Compound, Symmetry, Method, Site magnetic moment (max.) [μB], J_s [T], FM stabilisation energy against the most favourable competing order [meV per magnetic atom]
Ag1 Gd1 O6 Ti2, #26, r2SCAN, 6.87, 0.00, -1